First-principles data

formula & space group & method & result \\
\hline
Hf$_{2}$TiPt intermetallic & P4/mmm & r2SCAN & reflectivity for light of wavelength 450 nm 47 %; reflectivity for light of wavelength 550 nm 58 %; reflectivity for light of wavelength 633 nm 61 %; reflectivity for light of wavelength 650 nm 60 % \\
MgScGaS4 & Imma & r2SCAN & number of electrons in occupied 3d states per Sc atom 1.6; number of electrons in occupied 4s states per Ga atom 0.9; DOS-weighted average of E − E$_{VBM}$ over occupied Ga 4s states -7.76 eV; number of electrons in occupied 4p states per Ga atom 1.6; number of electrons in occupied 3p states per S atom 4.9; DOS-weighted average of E − E$_{VBM}$ over occupied S 3p states -2.15 eV \\